DFT results

beta-Ga2O3 (space group C2/m), interstitial Li, charge +1, Cs symmetry
functional: HSE06 at r²SCAN's lattice
d_min(Li–O) at the defect: 1.740 Å